Calculated properties

[r²SCAN] tetragonal Ir3MoZr4 (I4/mmm, no. 139), neutral Ir(Zr) center, periodic cell with 32 atoms: mean outward shift of the defect site's first shell of neighbours = 0.037 Å, largest shift of a host atom = 0.282 Å
[r²SCAN] rhombohedral Cr2Ti3C2N3 (R-3m, no. 166), neutral V(Ti) center (next to 3 C and 3 N), periodic cell with 40 atoms: mean outward shift of the defect site's first shell of neighbours = 0.065 Å, largest shift of a host atom = 0.100 Å
[r²SCAN] MgLaPd2Ga (I-4m2), neutral Ga-on-La antisite, 25-atom cell: mean outward shift of the defect site's first shell of neighbours = -0.283 Å, largest shift of a host atom = 0.489 Å
[r²SCAN] hexagonal SnNi2Sb (P-6m2, no. 187), neutral V(Sn) center, periodic cell with 32 atoms: mean outward shift of the defect site's first shell of neighbours = 0.045 Å, largest shift of a host atom = 0.075 Å
[r²SCAN] tetragonal AlInAu2Pd2Ti2 (P-4m2, no. 115), neutral Au(In) center, periodic cell with 32 atoms: mean outward shift of the defect site's first shell of neighbours = -0.016 Å, largest shift of a host atom = 0.089 Å
[rev-vdW-DF2] trigonal GeSb4S7 (P-3m1, no. 164), neutral V(S) center (site 3 of 4), periodic cell with 36 atoms: mean outward shift of the defect site's first shell of neighbours = -0.179 Å, largest shift of a host atom = 0.185 Å
[GGA-PBEsol] GaNiFe2 inverse Heusler alloy, neutral V(Fe) center (next to 4 Fe and 4 Ni), periodic cell with 32 atoms: mean outward shift of the defect site's first shell of neighbours = -0.017 Å, largest shift of a host atom = 0.027 Å
[r²SCAN] trigonal Zn4Mg4S7Se (P3m1, no. 156), neutral V(S) center (site 3 of 7), periodic cell with 48 atoms: mean outward shift of the defect site's first shell of neighbours = -0.309 Å, largest shift of a host atom = 0.568 Å
[GGA-PBEsol] tetragonal Al3Ni2Co (P4/mmm, no. 123), neutral V(Ni) center (site 1 of 3), periodic cell with 48 atoms: mean outward shift of the defect site's first shell of neighbours = -0.061 Å, largest shift of a host atom = 0.067 Å
[r²SCAN] tetragonal Al2NaKSi2 (P4mm, no. 99), neutral V(Na) center, periodic cell with 48 atoms (remark: doubtful: the result may have an error that comes from the set-up or the analysis): mean outward shift of the defect site's first shell of neighbours = -0.012 Å
[r²SCAN] rhombohedral GaAgPd2Sc4 (R-3m, no. 166), neutral Ag(Sc) center (14-fold site), periodic cell with 32 atoms: mean outward shift of the defect site's first shell of neighbours = 0.005 Å, largest shift of a host atom = 0.178 Å
[r²SCAN] triclinic Zn11NiY (P-1, no. 2), neutral V(Zn) center (next to 2 Ni and 8 Zn), periodic cell with 26 atoms: mean outward shift of the defect site's first shell of neighbours = -0.088 Å, largest shift of a host atom = 0.137 Å
[GGA-PBEsol] orthorhombic Ni3Co4Ru (Pmmm, no. 47), neutral Co(Ru) center, periodic cell with 32 atoms: mean outward shift of the defect site's first shell of neighbours = -0.029 Å, largest shift of a host atom = 0.037 Å
[GGA-PBEsol] Mo2NiAl5 (P4/mmm), neutral Ni vacancy, 32-atom cell: mean outward shift of the defect site's first shell of neighbours = 0.001 Å, largest shift of a host atom = 0.015 Å
[r²SCAN] rhombohedral Y2Mg9Sr (R-3m, no. 166), neutral V(Sr) center, periodic cell with 48 atoms: mean outward shift of the defect site's first shell of neighbours = -0.023 Å, largest shift of a host atom = 0.192 Å
[r2SCAN+rVV10] trigonal Mo2Ta2S3Se5 (P3m1, no. 156), neutral S(Se) center (site 1 of 5), periodic cell with 48 atoms: mean outward shift of the defect site's first shell of neighbours = -0.030 Å, largest shift of a host atom = 0.030 Å